Computed values

PBEsol on HSE06 geometries run on monoclinic HfO2, Hf-site Sr adjacent to Hf-site Nb, charge 0, spin 1/2, about C1 symmetry, nucleus: Sr with 7 O at 2.33 to 2.47 Å, part of the defect, 2.37 Å from the atom with the most spin (remark: this charge is never the stable one) finished: net spin on the atom (in its Voronoi cell) = 0.018 electrons